First-principles data

crystal & system & functional & remark & zero-point-exclusive overall barrier height [eV] \\
\hline
B in-diffusion at Co/Si-terminated CoSi2(110) & θ_B = 1.2 atoms/nm², lowest surface minimum → lowest subsurface minimum ≤ 2.15 Å deep & BEEF-vdW on rescaled rev-vdW-DF2 geometries & not checked against measurements & 0.41 \\